Relaxed structures from a DFT study of these cases:
- an N dangling bond (backed by two Si) with added H near the interface of SiO2 on Si3N4 (model 2)
- an N dangling bond (backed by two Si) near the interface of SiO2 on Si3N4 (model 2)

They can include metastable forms and reference structures, such as a clean host or a free molecule. Learned potentials proposed many of the starting structures, and made any amorphous part.

A periodic cell (H16N81O72Si94, charge +3), relaxed in r2SCAN:
263
Lattice="11.3 0 0 0 11.3 0 -0.2279 0.9257 25.4412" pbc="T T T"
Si 1.69 0.486 0.102
O 9.937 2.069 0.134
O 3.119 3.335 0.143
O 10.304 9.191 0.104
H 6.403 5.018 0.19
H 7.477 9.01 0.691
N 7.219 5.186 0.764
N 2.11 5.783 0.842
O 10.748 6.583 0.845
Si 8.718 1.258 0.865
H 2.882 6.428 0.94
O 3.027 0.849 0.968
N 6.956 8.311 1.193
N 7.373 2.327 1.354
Si 11.215 9.43 1.367
N 0.65 11.109 1.433
Si 3.12 2.406 1.471
N 9.583 4.228 1.526
Si 7.3 6.651 1.628
N 1.565 9.756 1.665
Si 7.885 3.947 1.773
H 5.717 0.395 1.913
Si 10.197 5.73 2.143
N 1.597 2.918 2.229
Si 1.751 4.761 2.171
Si 6.042 1.751 2.392
N 9.304 0.83 2.48
N 4.5 2.66 2.509
N 5.839 6.718 2.512
Si 5.835 8.417 2.491
N 8.732 6.515 2.711
N 4.265 8.998 2.885
N 10.498 9.648 2.883
Si 10.807 11.367 2.889
N 0.378 5.493 3.007
H 5.346 6.077 3.105
H 9.603 9.252 3.137
Si 2.664 9.553 3.05
H 3.333 0.478 3.273
N 7.495 4.262 3.472
N 2.782 4.851 3.543
Si 1.133 2.394 3.894
Si 3.813 3.498 3.938
N 2.966 11.046 3.863
Si 8.5 1.234 3.983
N 6.831 1.729 3.964
Si 8.173 5.684 4.143
N 1.944 8.432 4.147
N 6.443 8.961 4.065
N 0.307 0.865 4.162
H 0.953 8.641 4.271
Si 1.24 5.052 4.454
N 2.671 2.419 4.646
Si 4.792 8.844 4.588
Si 6.729 3.331 4.712
N 0.366 3.61 4.89
N 9.197 2.46 5.054
N 5.071 3.754 5.069
N 4.235 7.249 5.14
N 9.572 5.466 5.185
N 7.011 6.445 5.169
N 8.871 11.274 5.176
Si 7.308 8.149 5.302
Si 2.57 7.476 5.448
N 8.992 8.253 5.503
Si 3.391 11.184 5.543
Si 10.101 3.856 5.617
N 1.742 5.964 5.739
Si 0.438 0.259 5.854
N 4.264 9.801 5.886
N 11.205 9.908 5.947
Si 9.462 9.846 5.959
Si 5.53 6.722 6.103
N 4.287 1.156 6.273
Si 9.214 1.27 6.3
Si 2.832 2.06 6.3
N 7.372 3.798 6.269
N 1.993 0.501 6.408
Si 9.573 6.802 6.363
N 6.248 8.237 6.682
Si 4.866 3.878 6.828
N 10.771 1.181 6.937
N 2.073 8.052 7.03
N 3.197 3.515 7.177
N 11.02 7.222 7.152
Si 0.524 8.812 7.154
N 5.476 5.481 7.272
Si 1.279 6.471 7.292
Si 5.344 9.579 7.252
N 10.189 3.835 7.42
Si 7.219 5.201 7.368
N 8.798 10.039 7.526
N 6.144 11.073 7.524
N 8.207 1.448 7.649
N 8.59 6.201 7.637
Si 5.056 1.091 7.78
Si 7.321 2.866 7.762
N 5.648 2.684 7.855
Si 10.844 2.396 8.153
H 9.101 9.356 8.212
Si 7.711 11.169 8.156
N 1.144 2.661 8.639
Si 2.373 3.823 8.634
Si 9.299 4.873 8.574
N 1.828 5.506 8.648
N 0.122 9.531 8.62
H 11.188 10.515 8.59
N 7.731 4.171 8.752
N 4.651 9.362 8.764
H 4.164 8.475 8.961
N 4.284 0.819 9.321
H 7.734 11.004 9.577
N 10.37 1.923 9.834
N 10.11 5.271 10.025
Si 4.51 10.528 9.989
Si 2.202 6.422 10.052
N 3.703 7.272 10.083
N 3.225 3.454 10.155
Si 0.021 8.842 10.173
Si 0.733 2.171 10.254
H 4.594 6.842 10.297
N 1.372 7.857 10.402
Si 3.586 1.799 10.56
N 9.763 8.135 10.603
H 7.076 8.451 10.578
N 1.961 1.163 10.811
N 3.083 10.082 10.933
Si 9.636 6.531 11.075
Si 2.896 8.418 11.132
N 0.235 10.193 11.168
N 5.763 10.741 11.175
N 7.844 1.591 11.254
N 0.715 3.535 11.261
Si 9.502 2.01 11.383
H 7.237 2.387 11.424
Si 8.269 8.687 11.389
N 8.611 10.361 11.446
Si 2.298 3.992 11.544
Si 10.703 4.52 11.529
N 2.231 5.65 11.588
O 8.058 6.341 11.601
Si 1.725 10.974 11.573
Si 7.293 11.369 11.774
Si 10.153 10.656 12.025
N 4.425 1.646 12.132
N 9.513 3.523 12.19
N 10.453 1.006 12.425
O 4.608 5.389 12.426
N 10.719 6.049 12.367
Si 5.105 11.4 12.624
N 3.223 7.895 12.716
O 7.026 3.961 12.934
Si 3.241 6.215 12.876
O 2.667 3.403 12.985
N 8.167 8.28 13.103
Si 7.794 6.609 13.255
N 1.557 11.23 13.309
Si 5.72 4.782 13.438
H 3.557 8.54 13.417
N 6.642 11.41 13.407
Si 3.921 2.567 13.539
O 4.058 10.537 13.475
Si 8.554 3.904 13.551
N 10.289 10.18 13.672
Si -0.044 11.606 13.845
O 6.36 6.216 13.929
N 8.867 5.521 14.099
Si 10.406 6.297 14.101
O 4.941 3.614 14.264
Si 9.166 9.069 14.294
Si 2.9 11.29 14.344
O 2.85 5.776 14.372
O 3.457 1.493 14.636
O 8.738 2.807 14.727
O 10.092 7.782 14.731
O 0.298 5.688 14.977
Si 6.912 11.007 15.079
O 0.077 0.917 15.297
O 8.171 9.945 15.262
Si 1.799 5.543 15.588
O 5.593 10.3 15.705
O 2.874 10.528 15.752
O 7.115 1.105 15.894
Si 8.26 2.217 16.184
O 1.867 4.032 16.154
Si 4.242 10.118 16.574
O 2.159 6.637 16.714
Si 10.954 0.869 16.876
O 9.409 1.339 16.925
O 4.026 8.568 16.928
O 7.792 3.512 17.055
O 3.032 1.999 17.314
Si 1.786 3.011 17.411
O 8.999 5.934 17.395
O 0.462 2.095 17.518
O 10.657 8.062 17.53
O 0.024 10.695 17.481
Si 2.938 7.656 17.709
O 4.332 11.049 17.883
Si 7.872 4.875 17.956
O 6.387 5.558 18.075
Si 10.093 6.739 18.302
O 1.777 8.675 18.33
Si 0.221 9.251 18.251
Si 3.75 1.128 18.462
O 0.08 5.842 18.748
O 3.917 6.763 18.686
O 1.813 3.858 18.778
O 4.942 2.045 19.053
Si 5.238 5.933 19.188
O 8.45 4.529 19.426
O 2.684 0.813 19.66
Si 0.822 4.74 19.692
O 9.368 7.256 19.665
O 10.824 9.439 19.732
O 4.684 4.553 19.838
O 8.749 2.072 20.101
Si 4.93 3.049 20.323
O 10.911 3.814 20.297
Si 9.307 3.598 20.42
O 5.991 6.723 20.403
Si 9.836 8.473 20.617
O 1.853 5.382 20.769
O 6.41 11.718 20.775
Si 7.453 1.647 20.98
O 6.402 2.911 21.019
Si 2.904 1.143 21.232
O 8.486 9.133 21.244
O 3.703 2.578 21.314
O 10.74 7.901 21.845
O 8.901 3.957 21.946
O 3.924 11.332 21.854
O 1.479 1.095 22.025
Si 5.88 6.46 22.002
Si 2.641 5.96 22.072
Si 5.513 11.284 22.093
O 4.261 6.177 22.233
O 2.081 7.471 22.2
O 8.138 1.278 22.427
O 6.024 9.801 22.354
Si 7.447 9.063 22.497
O 1.074 9.876 22.478
O 6.623 5.162 22.596
Si 0.789 8.303 22.632
O 6.831 7.579 22.755
Si 7.907 4.381 23.142
Si 0.782 11.341 23.054
O 2.121 4.952 23.25
O 5.835 0.887 23.44
O 10.479 11.491 23.401
O 8.289 9.809 23.715
Si 7.281 1.547 23.775
O 7.23 3.139 23.961
O 8.873 5.116 24.229
O 0.563 7.985 24.202
Si 9.263 10.941 24.359
O 1.553 11.51 24.492
Si 1.565 4.301 24.6
O 1.049 2.732 24.681
N 0.162 5.22 25.097
N 8.212 12.183 25.108
Si 9.875 4.613 25.408
Si 0.459 6.919 25.37

A periodic cell (H16N81O72Si94, charge +4, net moment 1 μB), relaxed in r2SCAN:
263
Lattice="11.3 0 0 0 11.3 0 -0.2279 0.9257 25.4412" pbc="T T T"
Si 1.693 0.494 0.09
O 9.921 2.094 0.128
O 10.303 9.19 0.102
O 3.068 3.397 0.157
H 3.001 5.915 0.484
H 7.485 9.081 0.708
N 7.248 5.253 0.827
O 10.75 6.583 0.85
O 3.03 0.883 0.945
Si 8.715 1.262 0.859
N 2.079 5.864 0.895
N 6.998 8.358 1.214
N 7.368 2.345 1.351
Si 11.225 9.443 1.355
N 0.658 11.121 1.426
Si 3.102 2.433 1.466
N 9.56 4.27 1.501
N 1.575 9.759 1.649
Si 7.42 6.744 1.675
Si 7.888 3.929 1.816
H 5.713 0.404 1.895
N 1.59 2.934 2.239
Si 1.776 4.789 2.189
Si 10.231 5.749 2.164
Si 6.024 1.759 2.385
N 9.307 0.848 2.474
N 4.496 2.682 2.496
N 5.919 6.708 2.502
Si 5.826 8.433 2.476
N 8.79 6.545 2.76
N 4.262 8.964 2.872
N 10.504 9.661 2.871
Si 10.815 11.378 2.881
N 0.393 5.496 3.016
H 5.425 6.025 3.049
Si 2.663 9.534 3.041
H 9.614 9.262 3.133
H 3.196 0.501 3.269
N 7.496 4.282 3.478
N 2.793 4.853 3.566
N 6.831 1.738 3.95
Si 1.136 2.398 3.901
Si 3.811 3.491 3.944
N 2.951 11.02 3.857
Si 8.5 1.232 3.982
N 1.946 8.414 4.144
N 6.44 8.932 4.057
N 0.302 0.874 4.161
Si 8.193 5.691 4.173
H 0.963 8.648 4.289
Si 1.25 5.044 4.473
N 2.676 2.41 4.647
Si 4.782 8.828 4.581
Si 6.723 3.325 4.712
N 0.367 3.607 4.898
N 9.181 2.466 5.068
N 5.074 3.752 5.073
N 4.235 7.236 5.144
N 9.58 5.46 5.205
N 7.01 6.44 5.169
N 8.867 11.272 5.169
Si 7.308 8.144 5.311
Si 2.568 7.468 5.453
N 8.993 8.246 5.506
Si 3.391 11.182 5.523
Si 10.116 3.849 5.627
Si 0.445 0.255 5.847
N 1.743 5.957 5.759
N 4.27 9.8 5.87
N 11.21 9.904 5.94
Si 9.468 9.843 5.952
Si 5.528 6.719 6.108
N 4.289 1.155 6.271
Si 9.213 1.258 6.304
Si 2.83 2.056 6.304
N 7.369 3.782 6.276
N 1.998 0.498 6.407
Si 9.582 6.805 6.377
N 6.247 8.231 6.685
Si 4.857 3.875 6.832
N 10.774 1.176 6.928
N 2.075 8.053 7.032
N 3.198 3.512 7.186
N 11.024 7.221 7.168
Si 0.528 8.815 7.158
Si 5.334 9.575 7.249
N 5.484 5.471 7.275
Si 1.285 6.473 7.311
N 10.19 3.823 7.425
Si 7.218 5.199 7.392
N 8.802 10.038 7.516
N 6.144 11.066 7.519
N 8.592 6.192 7.645
N 8.21 1.436 7.656
Si 5.055 1.078 7.776
Si 7.333 2.851 7.783
N 5.656 2.676 7.851
Si 10.854 2.381 8.151
H 9.16 9.395 8.213
Si 7.708 11.153 8.155
N 1.149 2.656 8.638
Si 2.371 3.825 8.645
Si 9.307 4.86 8.568
N 0.118 9.531 8.619
H 11.218 10.523 8.602
N 1.821 5.505 8.669
N 7.736 4.163 8.763
N 4.627 9.363 8.754
H 4.138 8.478 8.959
N 4.28 0.821 9.32
H 7.734 10.98 9.573
N 10.374 1.91 9.823
N 10.109 5.272 10.031
Si 4.496 10.519 9.988
Si 2.193 6.417 10.085
N 3.687 7.275 10.094
N 3.223 3.458 10.168
Si 0.023 8.844 10.171
Si 0.736 2.161 10.252
H 4.565 6.835 10.338
N 1.343 7.839 10.442
Si 3.582 1.8 10.567
N 9.747 8.13 10.597
H 7.07 8.448 10.57
N 1.962 1.156 10.81
N 3.071 10.075 10.934
Si 9.577 6.53 11.039
Si 2.884 8.412 11.147
N 7.833 1.585 11.216
N 0.225 10.197 11.162
N 5.753 10.734 11.171
N 0.715 3.529 11.256
Si 9.498 1.973 11.362
H 7.233 2.391 11.364
Si 8.263 8.719 11.369
N 8.605 10.376 11.442
Si 10.691 4.482 11.505
Si 2.291 3.994 11.558
N 2.202 5.647 11.636
O 8.018 6.307 11.576
Si 1.717 10.969 11.579
Si 7.277 11.377 11.764
Si 10.148 10.653 12.034
N 4.42 1.641 12.132
N 9.498 3.498 12.155
N 10.441 1 12.428
N 10.637 6.027 12.41
O 4.632 5.423 12.458
Si 5.094 11.391 12.622
N 3.206 7.897 12.737
O 7.025 3.951 12.932
Si 3.24 6.218 12.896
O 2.67 3.401 12.995
N 8.174 8.275 13.08
Si 7.782 6.623 13.211
N 1.552 11.228 13.311
H 3.55 8.545 13.43
N 6.633 11.419 13.399
Si 3.918 2.556 13.544
Si 8.553 3.848 13.511
Si 5.723 4.771 13.459
O 4.051 10.529 13.476
N 10.295 10.156 13.668
Si -0.051 11.593 13.846
N 8.931 5.511 13.992
O 6.422 6.176 13.984
Si 10.435 6.346 14.172
O 4.945 3.6 14.27
Si 9.148 9.091 14.291
Si 2.892 11.28 14.348
O 2.88 5.772 14.401
O 3.458 1.482 14.641
O 8.746 2.832 14.741
O 10.034 7.787 14.788
O 0.333 5.731 15.001
Si 6.896 11.022 15.071
O 0.058 0.907 15.298
O 8.145 9.951 15.251
Si 1.837 5.55 15.622
O 5.581 10.317 15.701
O 2.868 10.524 15.759
O 7.112 1.121 15.881
Si 8.257 2.221 16.197
O 1.859 4.035 16.168
Si 4.239 10.129 16.582
O 2.183 6.64 16.747
Si 10.949 0.864 16.88
O 9.404 1.343 16.934
O 4.035 8.58 16.95
O 7.786 3.52 17.058
O 3.039 2.008 17.314
Si 1.785 3.006 17.42
O 8.999 5.929 17.386
O 0.462 2.088 17.516
O 10.666 8.054 17.535
O 0.016 10.691 17.487
Si 2.951 7.672 17.739
O 4.339 11.063 17.887
Si 7.87 4.878 17.966
O 6.39 5.567 18.088
Si 10.092 6.734 18.302
O 1.779 8.682 18.349
Si 0.22 9.251 18.26
Si 3.757 1.141 18.465
O 0.072 5.826 18.745
O 3.927 6.781 18.718
O 1.807 3.846 18.791
O 4.946 2.061 19.06
Si 5.247 5.945 19.207
O 8.454 4.531 19.432
O 2.685 0.826 19.659
Si 0.816 4.734 19.696
O 9.36 7.249 19.661
O 10.812 9.435 19.735
O 4.695 4.566 19.864
O 8.746 2.074 20.114
Si 4.932 3.056 20.337
O 10.907 3.815 20.319
Si 9.304 3.599 20.431
O 6.008 6.734 20.419
Si 9.824 8.466 20.615
O 1.848 5.385 20.766
O 6.405 11.713 20.777
Si 7.448 1.639 20.984
O 6.404 2.908 21.036
Si 2.901 1.148 21.23
O 8.472 9.119 21.246
O 3.705 2.581 21.325
O 10.724 7.896 21.847
O 3.915 11.329 21.85
O 1.473 1.104 22.019
O 8.891 3.968 21.959
Si 5.867 6.472 22.012
Si 2.632 5.976 22.06
Si 5.502 11.269 22.088
O 4.249 6.205 22.237
O 2.071 7.487 22.182
O 6.011 9.784 22.343
O 8.133 1.27 22.433
Si 7.438 9.058 22.501
O 1.054 9.882 22.471
O 6.578 5.158 22.619
Si 0.776 8.309 22.62
O 6.828 7.572 22.792
Si 0.777 11.349 23.047
Si 7.864 4.364 23.131
O 2.121 4.977 23.253
O 5.829 0.858 23.446
O 10.475 11.503 23.405
O 8.279 9.813 23.718
Si 7.267 1.529 23.775
O 7.204 3.122 23.96
O 0.566 7.981 24.192
O 8.771 5.135 24.256
Si 9.263 10.943 24.355
O 1.554 11.519 24.482
Si 1.53 4.307 24.578
O 1.038 2.739 24.67
N 0.117 5.233 25.029
N 8.207 12.183 25.114
H 6.639 6.064 25.337
Si 9.848 4.63 25.369
Si 0.446 6.923 25.36

A periodic cell (H16N81O72Si94, charge +1), relaxed in r2SCAN:
263
Lattice="11.3 0 0 0 11.3 0 -0.2279 0.9257 25.4412" pbc="T T T"
Si 1.533 0.613 0.139
O 9.872 2.128 0.11
O 3.096 3.395 0.133
O 10.458 9.24 0.124
H 6.363 5.039 0.273
N 7.232 5.197 0.769
O 10.661 6.541 0.811
H 7.584 9.029 0.832
Si 8.699 1.283 0.877
N 2.078 5.857 0.859
O 2.908 0.923 0.996
H 2.524 6.726 1.149
N 6.986 8.32 1.225
N 0.35 0.107 1.262
N 7.332 2.353 1.346
Si 0.208 9.648 1.304
Si 3.087 2.47 1.466
N 9.58 4.228 1.56
Si 7.318 6.655 1.646
N 1.735 8.991 1.577
Si 7.876 3.952 1.788
H 5.662 0.431 1.912
N 1.569 3.016 2.222
Si 1.73 4.838 2.191
Si 10.183 5.749 2.158
Si 6.003 1.784 2.389
N 9.211 0.861 2.5
N 4.485 2.733 2.483
N 5.862 6.71 2.53
Si 5.882 8.404 2.535
N 8.728 6.521 2.744
Si 10.783 0.182 2.758
N 10.678 9.767 2.814
N 4.315 8.955 2.947
Si 2.653 9.306 2.949
N 0.36 5.564 3.043
H 5.349 6.062 3.095
H 10.016 9.129 3.228
H 2.535 0.373 3.322
N 7.482 4.267 3.488
N 2.759 4.894 3.572
N 2.817 10.848 3.823
Si 1.099 2.454 3.877
Si 3.795 3.525 3.925
Si 8.449 1.231 4
N 6.784 1.743 3.971
N 0.28 0.929 4.101
N 6.47 8.952 4.109
Si 8.168 5.681 4.163
N 1.967 8.271 4.172
H 0.963 8.441 4.204
Si 1.211 5.077 4.482
N 2.658 2.413 4.592
Si 4.812 8.802 4.621
Si 6.704 3.338 4.719
N 0.341 3.635 4.896
N 9.178 2.45 5.06
N 5.047 3.772 5.069
N 9.564 5.463 5.202
N 7.018 6.434 5.208
N 4.258 7.209 5.185
N 8.838 11.268 5.189
Si 7.319 8.137 5.338
Si 2.6 7.396 5.505
N 9 8.242 5.526
Si 3.353 11.141 5.476
Si 10.079 3.847 5.621
Si 0.409 0.268 5.777
N 1.756 5.907 5.809
N 4.243 9.78 5.875
N 11.197 9.906 5.923
Si 9.454 9.847 5.96
Si 5.547 6.705 6.146
N 4.271 1.119 6.218
Si 2.833 2.042 6.244
N 1.968 0.504 6.333
Si 9.2 1.264 6.301
N 7.355 3.79 6.277
Si 9.565 6.787 6.384
N 6.247 8.231 6.71
Si 4.852 3.868 6.826
N 10.765 1.167 6.916
N 2.069 8.033 7.05
Si 0.52 8.815 7.14
N 3.184 3.485 7.16
N 11.016 7.218 7.157
Si 5.327 9.578 7.245
N 5.471 5.46 7.304
Si 1.26 6.456 7.334
N 10.173 3.815 7.424
Si 7.214 5.177 7.386
N 8.793 10.033 7.533
N 6.136 11.066 7.492
Si 5.03 1.068 7.737
N 8.201 1.437 7.658
N 8.583 6.18 7.658
N 5.628 2.656 7.831
Si 7.303 2.847 7.763
Si 10.839 2.373 8.142
Si 7.693 11.158 8.147
H 9.095 9.351 8.219
N 1.136 2.641 8.63
Si 2.366 3.8 8.623
Si 9.287 4.844 8.588
N 0.128 9.529 8.609
H 11.168 10.506 8.576
N 1.819 5.483 8.671
N 7.715 4.144 8.765
N 4.633 9.361 8.753
H 4.165 8.465 8.964
N 4.272 0.803 9.297
H 7.692 10.989 9.567
N 10.364 1.91 9.825
N 10.106 5.257 10.022
Si 4.505 10.522 9.98
N 3.225 3.433 10.141
Si 2.204 6.407 10.071
N 3.698 7.272 10.06
Si 0.725 2.161 10.249
Si 0.022 8.834 10.163
H 4.572 6.828 10.315
N 1.361 7.84 10.41
Si 3.579 1.779 10.538
N 9.755 8.124 10.59
H 7.072 8.431 10.587
N 1.955 1.151 10.801
N 3.078 10.072 10.931
Si 9.642 6.521 11.073
Si 2.895 8.405 11.118
N 7.844 1.581 11.233
N 0.719 3.529 11.246
N 0.228 10.184 11.159
N 5.759 10.721 11.169
Si 9.502 1.999 11.38
H 7.239 2.378 11.408
Si 8.271 8.676 11.386
N 8.607 10.349 11.441
Si 2.299 3.983 11.53
Si 10.713 4.518 11.525
N 2.252 5.63 11.598
O 8.063 6.321 11.61
Si 1.717 10.963 11.562
Si 7.291 11.363 11.757
Si 10.147 10.648 12.028
N 4.422 1.624 12.117
N 9.523 3.515 12.188
N 10.452 0.998 12.416
O 4.64 5.37 12.416
N 10.729 6.051 12.352
Si 5.109 11.38 12.614
N 3.248 7.878 12.7
O 7.043 3.941 12.947
Si 3.268 6.196 12.854
O 2.675 3.389 12.972
N 8.175 8.266 13.102
Si 7.81 6.592 13.264
N 1.56 11.224 13.3
Si 5.738 4.766 13.438
H 3.586 8.525 13.396
N 6.643 11.41 13.399
Si 3.928 2.552 13.519
Si 8.578 3.903 13.55
O 4.066 10.523 13.479
N 10.3 10.168 13.671
Si -0.048 11.597 13.827
O 6.372 6.2 13.939
N 8.875 5.507 14.12
Si 10.412 6.29 14.075
O 4.949 3.594 14.254
Si 9.181 9.064 14.284
Si 2.899 11.284 14.328
O 2.892 5.771 14.368
O 3.462 1.486 14.629
O 8.766 2.802 14.73
O 10.095 7.767 14.73
O 0.323 5.696 14.955
Si 6.927 11.009 15.059
O 0.084 0.929 15.278
O 8.172 9.935 15.256
Si 1.821 5.555 15.564
O 5.604 10.323 15.712
O 2.878 10.538 15.75
O 7.138 1.103 15.893
Si 8.281 2.217 16.178
O 1.886 4.051 16.157
Si 4.249 10.139 16.566
O 2.179 6.65 16.697
Si 10.975 0.884 16.855
O 9.428 1.341 16.931
O 4.047 8.585 16.925
O 7.822 3.515 17.059
O 3.041 2.019 17.332
Si 1.796 3.035 17.413
O 9.014 5.958 17.396
O 0.474 2.114 17.503
O 10.675 8.086 17.52
O 0.061 10.714 17.464
Si 2.958 7.665 17.693
O 4.327 11.062 17.885
Si 7.897 4.884 17.95
O 6.406 5.558 18.069
Si 0.246 9.273 18.236
Si 10.104 6.77 18.298
O 1.798 8.684 18.319
Si 3.757 1.141 18.474
O 0.092 5.875 18.75
O 3.942 6.772 18.671
O 1.814 3.883 18.78
O 4.957 2.056 19.054
Si 5.26 5.942 19.183
O 8.479 4.558 19.422
O 2.702 0.829 19.683
Si 0.842 4.783 19.699
O 9.382 7.305 19.656
O 10.848 9.478 19.711
O 4.698 4.565 19.832
O 8.779 2.108 20.104
Si 4.953 3.062 20.324
O 10.933 3.861 20.315
Si 9.329 3.635 20.433
O 6.021 6.736 20.388
Si 9.869 8.516 20.612
O 1.884 5.444 20.753
O 6.441 11.745 20.773
Si 7.484 1.675 20.984
O 6.431 2.938 21
Si 2.935 1.15 21.259
O 3.737 2.588 21.323
O 8.533 9.18 21.259
O 10.791 7.936 21.812
O 8.913 4.002 21.949
O 3.971 11.338 21.852
Si 5.914 6.496 21.996
O 1.523 1.11 22.061
Si 2.664 6.029 22.067
Si 5.56 11.308 22.105
O 4.289 6.238 22.213
O 2.115 7.542 22.188
O 8.169 1.308 22.42
O 6.093 9.838 22.383
Si 7.516 9.097 22.536
O 1.1 9.919 22.533
O 6.63 5.185 22.591
Si 0.81 8.346 22.649
O 6.884 7.606 22.733
Si 0.795 11.385 23.114
Si 7.918 4.416 23.156
O 2.136 5.031 23.236
O 5.872 0.924 23.436
O 10.483 11.534 23.386
Si 7.331 1.559 23.785
O 8.365 9.813 23.756
O 7.251 3.156 23.948
O 8.869 5.178 24.228
O 0.536 7.981 24.187
Si 9.348 10.944 24.436
O 1.04 2.813 24.585
Si 1.555 4.363 24.574
O 1.516 11.589 24.565
N 0.151 5.257 25.075
N 8.235 12.194 25.119
Si 9.864 4.659 25.419
Si 0.415 6.95 25.384
